Crystal	Case	Method	Remark	Result
amorphous multicomponent oxide with In, Ga and Zn cations in a mole ratio of 1:1:2	Ga atom (bonded to 4 O; 3.45 Å from the defect) at an O vacancy holding one H (charge -1; as H on metal; the missing O was bonded to 1 In, 1 Ga and 2 Zn; nearest metals Zn at 2.1 Å, In at 2.3 Å, Zn at 2.3 Å, Ga at 2.5 Å and Ga at 3.4 Å)	r²SCAN	such values missed their lab check; a learned potential made the glass; metals trap two of the electrons, and in HSE06 such forms are almost never as stable as charge +1; includes a lasting rearrangement of the glass	nuclear quadrupole coupling constant C_Q of ⁷¹Ga 28.1 MHz; η (EFG) 0.38
the reaction NH2* → NH* + H* on Co/Si-terminated CoSi2(110)	-	rev-vdW-DF2	this method missed its lab check	intrinsic activation energy of the surface step, from the adsorbed reactant 1.17 eV
the reaction Mo(C6H6)* → Mo* + C6H6* on Mo(110)	-	harmonic transition-state theory on r2SCAN+rVV10//rev-vdW-DF2	the same calculation in rev-vdW-DF2 missed its lab check on barriers	log10(kf/s⁻¹) at 200 °C 8.1; log10(kf/s⁻¹) at 300 °C 9.0; log10(kf/s⁻¹) at 400 °C 9.6; common logarithm of the rate constant of the back reaction in s⁻¹ per site, at 300 °C and unit coverages 8.9
a-SiO2 with an OH site density of 4.1 sites/nm²	reaction Mo(CO)6 → Mo(CO)5* + CO at a full inhibitor layer of trimethoxy(propyl)silane (bound by Si(nPr)(OMe)3 + H* → SiC5H13O2* + CH4O; 2.8 per nm²), less one molecule per cell,, lateral cell area: 1.45 nm²	optB88-vdW//r2SCAN+rVV10	not checked against measurements; one patch of a glass that a learned potential made; the slab has a lower form	TS energy relative to separated reactants 0.24 eV; activation barrier from the adsorbed state 1.17 eV; transition-state energy difference between the inhibited and uninhibited surfaces (inhibited − uninhibited, each at its best site) 0.10 eV; energy change of reaction from isolated reactants to adsorbed products -0.06 eV; ΔE, separated reactants → separated products -0.04 eV